{"formula": "Ca4BiSe2Cl", "sg": "I4/mmm", "xc": "DFT (r2SCAN)", "lattice constant a [Å]": 6.087, "lattice constant c [Å]": 12.18, "density [g/cm³]": 4.141, "mean distance to the nearest neighbour [Å]": 3.039}